According to r2SCAN meta-GGA, Ba1 Cu2 Eu1 F2 Se2 (P4mm, tetragonal) ((001)-plane biaxial strain: +2%, cell clamped out of plane) has a net magnetization of 0.9 μB/atom. According to HSE06 hybrid DFT, Hf2 O8 Ta1 Ti1 (C222, orthorhombic) (remark: not the ground state) has a net magnetization of 0.1 μB/atom. At the DFT-LDA level, B1 Cu4 Ni2 Ti2 (I4/mmm, tetragonal) (same cell size and shape as Ti2Rh4Ni2B) shows a net magnetization of 0.1 μB/atom. According to r2SCAN meta-GGA, Co2 Fe1 Rh1 (C2/m, monoclinic) has a net magnetization of 1.9 μB/atom. According to HSE06 hybrid DFT, Fe2 O2 Sc1 Y5 (Amm2, orthorhombic) (same cell size and shape as Y5ScGa2O2) has a net magnetization of 0.4 μB/atom. According to DFT (PBEsol), Al2 C2 Fe1 V3 (P3m1, trigonal) (biaxial ε_∥ = -1%, (0001) plane) has a net magnetization of 0.2 μB/atom. At the DFT (PBEsol) level, Mg1 O4 Ti1 V1 (Cm, monoclinic) (remark: not the ground state) shows a net magnetization of 0.3 μB/atom. According to r2SCAN meta-GGA, vanadium monotelluride (VTe) (Cmcm, orthorhombic) (uniaxial [100] strain of +1.2%) has a net magnetization of 0.0 μB/atom. According to HSE06 hybrid DFT, Al2 Co6 Ir1 Ni3 (P3m1, trigonal) (same cell size and shape as IrNi3Ag6Al2) has a net magnetization of 1.2 μB/atom. At the r2SCAN meta-GGA level, Fe9Al2Ga (C2/m) (C2/m order) shows a net magnetization of 1.8 μB/atom. At the TM level, Mo2 Se4 Te2 V1 (P3m1, trigonal) shows a net magnetization of 0.1 μB/atom. At the PBEsol+SOC level, Pu1 Ru2 Si2 (Fmmm, orthorhombic) (biaxial ε_∥ = +2.4%, (001) plane) (remark: not the ground state) shows a net magnetization of 0.0 μB/atom. At the HSE03 level, Fe1 Ir3 (Pm-3m, cubic) shows a net magnetization of 1.0 μB/atom. According to DFT (PBEsol), Co4 Mn1 Pd4 (I4/mmm, tetragonal) has a net magnetization of 1.3 μB/atom. According to SOGGA, Gd2 S2 Te1 (P-3m1, trigonal) (same cell size and shape as Ac2S2Te) has a net magnetization of 2.8 μB/atom. At the r2SCAN meta-GGA level, Ti7Te (Fm-3m) (on the lattice of Zr7Te) (remark: doubtful) shows a net magnetization of 0.5 μB/atom. According to DFT (PBEsol), Co1 Mn4 Pd15 (P4/mmm, tetragonal) has a net magnetization of 1.1 μB/atom. According to HSE06 hybrid DFT, Au1 Cr1 Te4 (P2/m, monoclinic) has a net magnetization of 0.0 μB/atom. At the DFT (PBEsol) level, TaFe6Al (P4/mmm) shows a net magnetization of 1.4 μB/atom. According to r2SCAN meta-GGA, Br2 Cu1 Fe1 I2 (P1, triclinic) ((001)-plane biaxial strain: +2%, cell clamped out of plane) has a net magnetization of 0.0 μB/atom. According to r2SCAN meta-GGA, Al1 C2 Fe6 Sn1 (Fm-3m, cubic) has a net magnetization of 1.1 μB/atom. At the PBEsol+SOC level, DyPtSb (I-4m2) shows a net magnetization of 0.0 μB/atom. According to optPBE-vdW, FeCoNi2 (I4/mmm) has a net magnetization of 1.4 μB/atom. At the r2SCAN meta-GGA level, Hg1 Ni1 Sn2 U2 (P-6m2, hexagonal) shows a net magnetization of 1.1 μB/atom.